Computed values

Task: estimate the r²SCAN result for CrCoGe [P63/mmc].
Answer: enthalpy of formation -0.1 eV per atom

Task: estimate the r²SCANh result for brookite (TiO₂).
Answer: enthalpy of formation -3.4 eV per atom
In the lab, TiO2 (Pbca) shows a formation enthalpy of -941.8 kJ/mol, or -3.254 eV/atom (brookite, 298 K).

Task: estimate the r²SCAN+rVV10 result for SrMnS₂ [Pnma].
Answer: enthalpy of formation -1.8 eV per atom

Task: estimate the r²SCAN+rVV10 result for Sr3Ge2O7 [I4/mmm].
Answer: enthalpy of formation -2.7 eV per atom

Q: What does r²SCAN give for Ba₂Au₃ [Cmcm]?
A: The enthalpy of formation is -0.8 eV per atom.

Task: estimate the r²SCAN result for Sc₅CN₄ [I4/m].
Answer: enthalpy of formation -1.8 eV per atom

Q: What does r²SCAN give for Nd₄HgS₂ [R3̄m]?
A: The enthalpy of formation is -1.4 eV per atom.

Q: What does HSE give for CaIn₂P₂ [P6₃/mmc]?
A: The enthalpy of formation is -0.7 eV per atom.